Simulation summary

Compound  Symmetry  System  Functional  Remark  Result
CaCuBi  P4/nmm  (100)-oriented surface, 11.3-Å-thick slab  DFT-HSE06  doubtful: it includes the strain energy of another functional's geometry  surface energy γ 0.67 J/m^2
PtSSe  C2/m  -  HSE06+D3(BJ)  -  calculated E_gap (HOMO-LUMO) 0.059 eV
ordered Sn₂CdTe₂.₅S₀.₅  Cmmm  -  DFT-PBEsol  -  electronic DOS in a window of about ±0.4 eV centered on the Fermi energy 0.213 states/eV per atom
V₂WSi₂  P4/mbm  (100)-oriented surface, 9.7-Å-thick slab  PET-OMAD-S (machine-learned potential)  -  surface energy γ 2.60 J/m^2